Crystal	Space group	System	Functional	Remark	Result
Ga$_{4}$AlN$_{3}$P$_{2}$	#5	Zn at the Ga position (Zn$_{Ga}$) (4-fold site), 1 in 12	PBEsol	-	substitution energy E$_{sub}$ 1.35 eV
L12 VCo$_{3}$	-	(111) face, 10.0 Å film	PBEsol	doubtful	magnetic moment 0.49 Bohr magnetons per atom
ordered AlP$_{0.4}$Sb$_{0.6}$	#160	(11$\bar{2}$0) face, 8.3 Å film	HSE06	-	E$_{vac}$ − E$_{CBM}$ 4.04 eV
Cu3Al4	R-3m	(11-20) surface, 4.2 Å film	PBEsol	doubtful	density of states N(E) averaged over approximately E$_{F}$ ± 0.2 eV 0.546 states/eV per atom
ScAuIn	#189	neutral Sc vacancy (V$_{Sc}$), 27-atom cell	r²SCAN	-	average outward relaxation of the first-neighbor shell around the defect -0.016 Å; largest host-atom relaxation distance 0.297 Å
PdNiP	P4/nmm	(100) surface, 14.3 Å film	LDA	-	calculated VBM–CBM gap 0.00 eV
K2PdS2	Pbam	(100) surface, 6.8 Å film	HSE06	-	average nearest-neighbour interatomic distance 2.672 Å; z$_{max}$ − z$_{min}$ of the slab's atomic positions 4.304 Å; shortest interatomic distance 2.368 Å
HfTi3Mn3Ir	Pmmm	-	r²SCAN	doubtful	calculated VBM–CBM gap 0.00 eV